Calculated properties

## SrAl3 (space group Pmmn)
r2SCAN results
enthalpy of formation: -0.2 eV atom⁻¹

## Zn4Ca2GeSi3 (space group P-4m2, No. 115)
r2SCAN results
unscreened Drude plasma frequency ħω_p: 4.82 eV
minimum unscreened plasma energy over polarizations: 1.68 eV
lowest plasmon energy: 14.33 eV
solar-weighted absorptance of an optically thick sample: 45 %
VLT (10 nm film): 20 %
spectral extent of optical hyperbolicity: 0.40 eV

## AlCo3Y2 (space group P6_3/mmc, No. 194)
r2SCAN results
interband part of Im ε(ω) at a photon energy of 0.5 eV: 66
interband part of Im ε(ω) at a photon energy of 0.75 eV: 51
interband part of Im ε(ω) at a photon energy of 1 eV: 46
interband part of Im ε(ω) at a photon energy of 1.25 eV: 35
interband part of Im ε(ω) at a photon energy of 1.5 eV: 30
interband part of Im ε(ω) at a photon energy of 2 eV: 21

## Na2Cr2NpS6 (space group C2/m)
r2SCAN results
compression modulus: 45 GPa